First-principles data

| compound | symmetry | system | theory | remark | result |
|---|---|---|---|---|---|
| PdIn3 | Pmmn, no. 59 | - | r2SCAN | doubtful: the k-mesh, or the interpolation on it, may be too coarse | density of states within about 0.2 eV of the Fermi level 0.368 states/eV per atom |
| CdZnSe2 | Amm2, no. 38 | - | r2SCAN | - | density of states within about 0.2 eV of the Fermi level 0.077 states/eV per atom |
| Hf4ZrSe8Te2 | P3m1, no. 156 | - | r2SCAN+rVV10 | - | formation energy -1.44 eV per atom |
| Mg2CdZn2Se5 | I-4m2, no. 119 | +1.2% uniaxial strain along [100] | HSE06 | - | computed smallest direct gap 2.532 eV; energy relative to the unstrained cell 0.613 meV/atom; uniaxial stress, positive in tension 0.701 GPa |
| Sr2Zn3Al5 | P-4m2, no. 115 | - | LAK | doubtful: it includes the strain energy of another functional's geometry | formation energy -0.26 eV per atom |
| AuCl3 | P21/c | at 2 GPa | GW (G0W0@PBEsol) | - | computed band gap 2.54 eV |
| Ca2SrCuO4 | Cmmm | - | TM | doubtful: it includes the strain energy of another functional's geometry | formation energy -2.06 eV per atom |
| Sr2Ga2Bi | Cmmm, no. 65 | - | MACE-MPA-0 (machine-learned potential) | - | formation energy -0.56 eV per atom |
| Zr3GeP | Cmcm, no. 63 | - | HSE06 | - | computed band gap 0.00 eV |
| La2Pd6In | P-3m1 | - | PBEsol | - | bulk modulus 110 GPa |
| SrAgTeI | P4/nmm, no. 129 | - | TPSS | - | computed smallest direct gap 0.311 eV |
| Si3C2Ge | C222, no. 21 | - | PET-OMAD-S (machine-learned potential) | - | formation energy 0.18 eV per atom |